Computed values

compound  case  functional  remark  decadic logarithm of the reactive sticking coefficient at 300 °C in the absence of blocking by the layer
reaction N2H4* → 2 NH2* on Rh(111) precovered with 2.5 Me-amd per nm²  1.57 nm² cell, Me-amd: N,N'-dimethylacetamidinate  harmonic transition-state theory on rev-vdW-DF2  this method missed its lab check on clean surfaces' barriers; any barrier to entering the layer is left out  0.0
the reaction HCOOH* → HCO* + OH* on Ir(111) precovered with 2.9 PF3 per nm²  1.03 nm² cell  harmonic transition-state theory on RPBE//rev-vdW-DF2  any barrier to entering the layer is left out  -12.0
the reaction Ru(CH2CHCHCH2)(PhEt)* → Ru(CH2CHCHCH2)* + PhEt* on Ru(10-15) precovered with 1.2 PhEt per nm²  1.69 nm² cell, PhEt: ethylbenzene  harmonic transition-state theory on rev-vdW-DF2  this method missed its lab check on clean surfaces' barriers; the barrier may be too high, as the path starts above the reactants' lowest state; the saddle has no imaginary mode on a rigid slab; may be too fast, as any rise to the separated fragments isn't counted  0.0
MoOCl₃* → MoCl₃* + O* on Mo(110) precovered with 10.7 O/nm²  1.12 nm² of surface per periodic cell  harmonic transition-state theory on optB88-vdW//rev-vdW-DF2  the same calculation in rev-vdW-DF2 missed its lab check on clean surfaces' barriers; the layer has a lower arrangement that the search missed; the barrier may be far too high, as the path may not begin at the reactant's lowest pose; the layer rearranges into a higher form than its reference, and a lower one may exist; only an estimate, as no saddle converged; may be too fast, as any rise to the separated fragments isn't counted  0.0